{"formula": "Ti6NiBi2", "sg": "#189", "xc": "hybrid DFT (HSE06)", "calculated bandgap [eV]": 0.00}
{"formula": "Rh5Cu2", "sg": "#71", "xc": "HSE12s", "calculated bandgap [eV]": 0.00}
{"formula": "AlNbO4", "sg": "P21212", "case": "+0.5% biaxial strain in the (100) plane", "xc": "evGW0@r2SCAN", "calculated bandgap [eV]": 4.10}
{"formula": "Hf4ZrSe5Te5", "sg": "#156", "xc": "hybrid DFT (HSE06)", "calculated bandgap [eV]": 0.00}
{"formula": "Pd8SbP2", "sg": "#12", "case": "biaxially strained by +1.5% in the (100) plane, cell otherwise fixed", "xc": "r2SCAN+SOC", "calculated bandgap [eV]": 0.00}
{"formula": "ordered In0.75Ga0.25Sb", "sg": "#121", "case": "under uniaxial strain of -2% in the [110] direction", "xc": "hybrid DFT (HSE06)", "calculated bandgap [eV]": 0.27}
{"formula": "TiNbPtSi3", "sg": "#38", "xc": "DFT (r2SCAN)", "calculated bandgap [eV]": 0.00}
{"formula": "Na3K3Zn2NiO6", "sg": "#157", "xc": "DFT (r2SCAN)", "calculated bandgap [eV]": 0.00}